We ran r2SCAN+rVV10 on Sn-doped m-Hf₀.₅Zr₀.₅O₂ (P21/c), 6.25 cat% Sn (epitaxial constraint: polar phase (111), biaxial strain -2%, orientation of lowest energy for this phase, 1 SQS, Hf₁₅Zr₁₅Sn₂O₆₄) (remark: not checked against measurements; the monoclinic phase is strongly distorted) and found that its mean static dielectric constant at fixed strain is 21.0, its εzz(0) at fixed strain, z along the film normal, long axis ≈55° and twofold axis ≈55° from z, z within its acute angle is 20.0, its one third of the trace of the optical dielectric tensor is 4.69, its smallest principal component of the clamped static dielectric tensor is 15.3, its ε2^S (static, ε1^S ≤ ε2^S ≤ ε3^S, principal values) is 20.6 and its largest principal static dielectric constant at fixed strain is 27.0.

When rutile TiO2 with 4 P for Ti and 1 Ti vacancy in 16 formula units (lowest arrangement found, stress-free, space group P1, the ideal rutile cell's axes a ≤ b, single domain at 0 K and fixed strain) is calculated with r2SCAN+rVV10 with PBEsol's Born charges and ε∞ (remark: this method missed its lab check; the rutile cell can't hold a distortion that may lower it; the cell is polar, so this may be a frozen ferroelectric's response; undoped rutile TiO2 comes out much too soft), the average static permittivity ⟨εs⟩ is 35.0, the static dielectric constant along a is 32.0, the static dielectric tensor component εbb is 35.0 and the c-axis static dielectric constant is 37.9.

We ran HSE06 on tetragonal (P42/nmc) Hf₀.₅Zr₀.₅O₂ co-doped with 12.5 at.% La and 6.25 at.% Mo (cation basis) (fully relaxed, single Hf₁₃Zr₁₃La₄Mo₂O₆₄ SQS) (remark: the same calculation in r2SCAN+rVV10 missed its lab check; the tetragonal cell is distorted, and is tetragonal only on average) and found that its mean static dielectric constant at fixed strain is 32.5, its smallest principal component of the clamped static dielectric tensor is 22.2, its ε2^S (static, ε1^S ≤ ε2^S ≤ ε3^S, principal values) is 36.1 and its largest principal static dielectric constant at fixed strain is 39.0.

We ran r2SCAN on tetragonal P42/nmc ZrO₂ with Ca substituting 6.25% of the cation sites and charge-compensating vacancies on 3.12% of the O sites (epitaxial constraint: polar phase (111), biaxial strain 0%, orientation of lowest energy for this phase, 1 SQS, Zr₃₀Ca₂O₆₂) (remark: the same calculation in r2SCAN+rVV10 missed its lab check; the tetragonal cell is distorted, and is tetragonal only on average) and found that its mean static dielectric constant at fixed strain is 44.8, its out-of-plane static dielectric constant (constant strain, fourfold axis ~55° from the surface normal) is 38.7, its smallest principal component of the clamped static dielectric tensor is 23.3, its ε2^S (static, ε1^S ≤ ε2^S ≤ ε3^S, principal values) is 40.2 and its largest principal static dielectric constant at fixed strain is 70.9.

When baddeleyite-type (P21/c) ZrO₂ with Mg substituting 3.12% of the cations, dopant-compensating vacancies on 1.56% of the O sites and additional uncompensated vacancies on 1.56% of the O sites (fully relaxed, single Zr₃₁MgO₆₂ SQS) is calculated with PBEsol (remark: not checked against measurements), the mean static dielectric constant at fixed strain is 20.2, the one third of the trace of the optical dielectric tensor is 5.41, the smallest principal component of the clamped static dielectric tensor is 16.9, the ε2^S (static, ε1^S ≤ ε2^S ≤ ε3^S, principal values) is 21.1 and the largest principal static dielectric constant at fixed strain is 22.5.

When tetragonal P42/nmc HfO₂ with Nd substituting 6.25% of the cation sites and charge-compensating vacancies on 1.56% of the O sites (epitaxial constraint: polar phase (001), biaxial strain 0%, orientation of lowest energy for this phase, 1 SQS, Hf₃₀Nd₂O₆₃) is calculated with LDA (remark: the same calculation in r2SCAN+rVV10 missed its lab check; the tetragonal cell is distorted, and is tetragonal only on average), the mean static dielectric constant at fixed strain is 31.5, the static relative permittivity perpendicular to the film plane, strain held fixed, 4-fold axis lying in the plane is 32.3, the smallest principal component of the clamped static dielectric tensor is 25.3, the ε2^S (static, ε1^S ≤ ε2^S ≤ ε3^S, principal values) is 30.0 and the largest principal static dielectric constant at fixed strain is 39.2.

When tetragonal P42/nmc Hf₀.₅Zr₀.₅O₂ with Ho substituting 18.8% of the cation sites and charge-compensating vacancies on 4.69% of the O sites (fully relaxed, single Hf₁₃Zr₁₃Ho₆O₆₁ SQS) is calculated with r2SCAN (remark: the same calculation in r2SCAN+rVV10 missed its lab check; the tetragonal cell is distorted, and is tetragonal only on average; nearer to cubic than to tetragonal), the mean static dielectric constant at fixed strain is 30.8, the smallest principal component of the clamped static dielectric tensor is 27.1, the ε2^S (static, ε1^S ≤ ε2^S ≤ ε3^S, principal values) is 27.4 and the largest principal static dielectric constant at fixed strain is 37.9.

We ran r2SCAN on Pca2₁ HfO₂ with 12.5% Gd on cation sites, compensated by vacancies on 3.12% of O sites ((111) film, 0% biaxial strain, one Hf₂₈Gd₄O₆₂ SQS) (remark: not checked against measurements) and found that its mean static dielectric constant at fixed strain is 22.5, its static dielectric constant perpendicular to the film plane at constant strain is 22.1, its one third of the trace of the optical dielectric tensor is 4.59, its κ along the long axis a (static, fixed strain) is 19.7, its static dielectric constant along b at fixed strain is 23.4 and its εc at fixed strain (static, polar axis) is 24.6.